Formula & Space group & Method & Bulk modulus [GPa] \\
\hline
rubidium dodecahydro-closo-dodecaborate & Fm-3 & r2SCAN meta-GGA & 12 \\